Simulation summary

According to r²SCAN, monoclinic Ba2Ru2Ge2N (C2/m) has an absorptive part of the interband relative permittivity at 3 eV of 9.8 and an absorptive part of the interband relative permittivity at 5 eV of 5.4. At the r²SCAN level, rhombohedral SrCu3S3 (R-3) shows a first-neighbor distance r(Cu–S) of 2.31 Å and a first-neighbor distance r(Sr–S) of 2.96 Å. At the r²SCAN level, monoclinic Tl4UO2(CO3)3 (C2/c) shows a 6s orbital population per Tl atom (occupied states) of 1.9, an occupied Tl 6s band centre relative to the VBM of -2.58 eV, a 6p orbital population per Tl atom (occupied states) of 0.5, an occupied Tl 6p band centre relative to the VBM of -3.41 eV, a 6d orbital population per U atom (occupied states) of 1.7 and an occupied U 6d band centre relative to the VBM of -3.98 eV. At the r²SCAN level, triclinic Rb2B2P2O9 (P-1) shows an electric field gradient V_zz at Rb of 4.96 ×10²¹ V/m², an electric field gradient asymmetry η at the rubidium nucleus of 0.27, a magnitude of C_Q(Rb) of 16.0 MHz, a highest Rb NQR frequency of 8.10 MHz, an electric field gradient V_zz at B of -0.66 ×10²¹ V/m² and an electric field gradient asymmetry η at the boron nucleus of 0.19. At the r2SCAN+rVV10 level, Eu2SeBr2 (P-3m1) shows a depth of the opposite-spin VBM below the overall VBM of 3.03 eV and an opposite-spin CBM relative to the overall CBM of 0.50 eV. According to r2SCAN+U, NaMn(AsO4)(CO3) (P21) has a magnitude of C_Q(Mn) of 3.34 MHz, a highest Mn NQR frequency of 0.914 MHz, an electric field gradient V_zz at C of 2.56 ×10²¹ V/m², an electric field gradient asymmetry η at the carbon nucleus of 0.72, an electric field gradient V_zz at As of 1.71 ×10²¹ V/m² and an electric field gradient asymmetry η at the arsenic nucleus of 0.46. At the r²SCAN level, triclinic PdAm(IO3)4 (P1) shows a μ_Pd of 0.53 μ_B and a μ_Am of 5.69 μ_B. At the r²SCAN level, trigonal Hf4Bi2AsP (P-3m1) shows an optical absorption per unit volume of a small spherical particle in water between 400 and 700 nm of 11 μm²/μm³ and an optical absorption per unit volume of a small spherical particle in water between 700 and 1350 nm of 5.8 μm²/μm³. According to r²SCAN, tetragonal Zr4Mn4Si7 (I4/mmm) has an atomic volume of 14.8 A^3/atom. According to r²SCAN, cubic YPd2Ag (Fm-3m) has an unscreened free-electron (Drude) plasma energy of 6.14 eV, a lowest plasmon energy of 10.58 eV, a plasmonic quality factor −ε_1/ε_2 at 633 nm of 0.09, a total solar absorptance of an opaque surface of 37 %, a luminous transmittance T_lum for a 10 nm thin film of 49 % and a mean interband ε″ (800–2500 nm) of 12. According to r²SCAN, tetragonal NiPdPtCu (P4mm) has a d(log moment)/d(log volume) of 0.48 and a bulk modulus of elasticity of 200 GPa. At the r²SCAN level, monoclinic Rb4AmF10 (C2/m) shows a saturation magnetisation μ_0M_s of 0.20 T. According to r²SCAN, tetragonal MgPd7Te2 (I4/mmm) has a density of states at the Fermi level of 0.46 per eV per atom. According to r²SCAN, orthorhombic Hf4Ru3Rh (Pmmm) has a total DOS at the Fermi energy calculated with SOC of 0.45 per eV per atom and a cohesive energy including spin-orbit coupling of 6.83 eV atom⁻¹. According to r²SCAN, orthorhombic FrH2AsO4 (Fdd2) has an electron effective mass along b of 0.43 mₑ, a conduction-band effective mass along a of 0.44 mₑ and an electron effective mass along the c axis of 0.50 mₑ. According to r2SCAN+rVV10 shifted to the HSE06 gap, O'-form diphosphorus pentoxide has a refractive index n (λ → ∞) of 1.63, an optical dielectric constant of 2.65, a RI at 589 nm of 1.64, a birefringence Δn at long wavelengths of 0.052, a Δn(589 nm) of 0.054 and a V-number of 84. Experiment gives P2O5 (Pnma) a refractive index of 1.545 (orthorhombic, form of density 3.0 g/cm3). Experiment gives P2O5 (tetragonal) a size of the birefringence of 0.025. At the r2SCAN+rVV10 level, rhombohedral Y8PtTe4Se3 (R-3m) shows a real permittivity ε′ at 633 nm of 1.6 and an optical dielectric constant (imaginary part, 633 nm) of 6.4. According to r²SCAN, tetragonal Ir5Ga4Al (P4/mmm) has an average Ir Bader charge of -1.16 e, an average Ga Bader charge of 0.88 e and an average Al Bader charge of 2.29 e. According to r²SCAN, hexagonal Al2(HPO3)3 (aluminum phosphite) (P63/m) has a 2p orbital population per O atom (occupied states) of 5.1 and an occupied O 2p band centre relative to the VBM of -2.59 eV. According to r2SCAN+rVV10, monoclinic KZnPS4 (P21/m) has an E_hull of 68 meV per atom, a cohesive energy per atom of 3.42 eV atom⁻¹ and a ρ_calc of 2.60 g cm⁻³. According to r2SCAN+rVV10, Ta2S8At (I422) has an optical absorption per unit volume of a small spherical particle in water between 400 and 700 nm of 9.1 μm²/μm³ and an optical absorption per unit volume of a small spherical particle in water between 700 and 1350 nm of 7.4 μm²/μm³. According to r²SCAN, tetragonal La2Ni2Al (P4/mbm) has an absorptive part of the interband relative permittivity at 3 eV of 13 and an absorptive part of the interband relative permittivity at 5 eV of 7.0. According to r²SCAN, orthorhombic EuYPd2 (Amm2) has an electric field gradient V_zz at Eu of 2.11 ×10²¹ V/m², an electric field gradient asymmetry η at the europium nucleus of 0.06, a magnitude of C_Q(Eu) of 46.0 MHz, a highest Eu NQR frequency of 13.8 MHz, an electric field gradient V_zz at Y of 1.88 ×10²¹ V/m² and an electric field gradient asymmetry η at the yttrium nucleus of 0.91. According to r2SCAN+rVV10, orthorhombic C13H14Cl2CoN2 (Imm2) has a bulk modulus B of 16 GPa.